Calculated properties

crystal, space group, experimental value, method, result
Mg3ZnO4, "Cmmm, no. 65", -, PBE, unit cell dimension a 6.035 Å; lattice parameter b 8.539 Å; c lattice constant 3.023 Å; crystal density 4.313 g/cm^3; mean NN distance 2.122 Å
cuprite (Cu2O), -, "a = 4.27 Å, density = 6 g/cm³ (cubic, 298 K)", LDA, unit cell dimension a 4.170 Å; crystal density 6.554 g/cm^3; mean NN distance 1.806 Å